DFT results

hexagonal YGa2 (11-20)/B1 MgO (100) interface, lattice match 2; r2SCAN+rVV10 (remark: this method failed a lab check: work of separation); work per unit area to separate the interface into two free surfaces: 0.663 J/m^2
matlockite-type BaHCl (001)/cubic KCl (100) interface, lattice match 2; r2SCAN+rVV10; work per unit area to separate the interface into two free surfaces: 0.179 J/m^2; minimum atom–atom distance between film and substrate: 3.16 Å; interfacial dipole energy: 0.707 eV
tetragonal CuAlS2 (103)/pyroxene-type BiGaO3 (100) interface; r2SCAN+rVV10; work per unit area to separate the interface into two free surfaces: 1.49 J/m^2; minimum atom–atom distance between film and substrate: 1.74 Å; interfacial dipole energy: 2.34 eV
NaCl-type NaI (100)/cubic antiperovskite Na3OCl (100) interface; r2SCAN+rVV10; work per unit area to separate the interface into two free surfaces: 0.901 J/m^2; minimum atom–atom distance between film and substrate: 2.28 Å; interfacial dipole energy: 0.598 eV